Calculated properties

* acetylacetone (enol) adsorbed on Pt(111), with a quarter layer of O in fcc hollows (2×2), molecular adsorption, coverage 0.94 nm⁻²: r2SCAN+rVV10 (remark: a bond of the surface opens) shortest bond from adsorbate O to surface Pt 2.16 Å, shortest bond from adsorbate C to surface Pt 2.09 Å, shortest bond from adsorbate C to surface O 1.35 Å